Computed values

We ran GGA-PBEsol on Ti4MoWNi2 (space group P4/mmm) and found that its lowest optical phonon at the zone centre (negative if imaginary) is 93.40 cm⁻¹. We ran GGA-PBEsol on MnAl₂B₂ (space group P4/mbm) and found that its lowest optical phonon at the zone centre (negative if imaginary) is 208.4 cm⁻¹. When AgCu₂Al (space group Pm) is calculated with EAM (force field), the lowest optical phonon at the zone centre (negative if imaginary) is 54.36 cm⁻¹. When La₂NiCuSi₄ (space group Amm2) is calculated with MACE-MPA-0 (machine-learned potential), the lowest optical phonon at the zone centre (negative if imaginary) is 59.24 cm⁻¹. When Ga₄B₃N₇ (space group R3) is calculated with MACE-MPA-0 (machine-learned potential), the lowest optical phonon at the zone centre (negative if imaginary) is 164.2 cm⁻¹. We ran PET-OMat-S (machine-learned potential) on PdPtCu4Zn6 (space group I4/mmm) and found that its lowest optical phonon at the zone centre (negative if imaginary) is 36.15 cm⁻¹. When Rb2K2AgAuSb2 (space group Pm) is calculated with PET-MAD-S 1.6 (machine-learned potential), the lowest optical phonon at the zone centre (negative if imaginary) is 29.24 cm⁻¹. We ran MACE-MPA-0 (machine-learned potential) on Hf₂GaN (space group R3m) and found that its lowest optical phonon at the zone centre (negative if imaginary) is 81.90 cm⁻¹. When ScAu₃O₆ (space group P1̄) is calculated with MACE-MPA-0+D3(BJ) (machine-learned potential) (remark: doubtful), the lowest optical phonon at the zone centre (negative if imaginary) is 67.13 cm⁻¹. We ran MACE-MPA-0 (machine-learned potential) on Tl₂PbMo₂O₈ (space group R3̄m) and found that its lowest optical phonon at the zone centre (negative if imaginary) is -46.06 cm⁻¹. We ran SevenNet-l3i5 (machine-learned potential) on In₇As₄Sb₃ (space group R3) and found that its lowest optical phonon at the zone centre (negative if imaginary) is 41.80 cm⁻¹. When CaSr3Pd (space group I4mm) is calculated with HSE, the lowest optical phonon at the zone centre (negative if imaginary) is 61.17 cm⁻¹. When LiNbIrIn (space group F4̄3m) is calculated with GGA-PBEsol, the lowest optical phonon at the zone centre (negative if imaginary) is 171.2 cm⁻¹. When Nb9S8 (space group P1) is calculated with PET-OMat-S (machine-learned potential), the lowest optical phonon at the zone centre (negative if imaginary) is 114.3 cm⁻¹. When Ta₄VFe₅ (space group P4/mmm) is calculated with GGA-PBEsol, the lowest optical phonon at the zone centre (negative if imaginary) is 46.34 cm⁻¹. When IrZrTe₄ (space group P2/m) is calculated with rVV10, the lowest optical phonon at the zone centre (negative if imaginary) is -93.71 cm⁻¹. We ran PET-OMat-S (machine-learned potential) on BaSr₂Zn₄ (space group Immm) and found that its lowest optical phonon at the zone centre (negative if imaginary) is 55.60 cm⁻¹. When CaZn₃In (space group I4mm) is calculated with MACE-MPA-0 (machine-learned potential), the lowest optical phonon at the zone centre (negative if imaginary) is 52.97 cm⁻¹. When ZrV₂Se₄ (space group Cm) is calculated with MACE-MPA-0 (machine-learned potential), the lowest optical phonon at the zone centre (negative if imaginary) is 79.02 cm⁻¹. We ran MACE-MPA-0 (machine-learned potential) on Mg₃AuIn₂ (space group P4/mmm) and found that its lowest optical phonon at the zone centre (negative if imaginary) is 42.32 cm⁻¹. We ran rVV10 on C₃H₂₀Cl₂N₂O₅Pt (space group P1̄) (under 1 GPa pressure) and found that its lowest optical phonon at the zone centre (negative if imaginary) is -138.3 cm⁻¹. We ran GGA-PBEsol on CoPtAs (space group P4/nmm) and found that its lowest optical phonon at the zone centre (negative if imaginary) is 59.33 cm⁻¹. We ran SevenNet-l3i5 (machine-learned potential) on IrAl2BiO8 (space group Cmmm) and found that its lowest optical phonon at the zone centre (negative if imaginary) is 94.97 cm⁻¹. We ran SevenNet-0 (machine-learned potential) on Sr6CSeCl6 (space group P4/mmm) and found that its lowest optical phonon at the zone centre (negative if imaginary) is 30.02 cm⁻¹.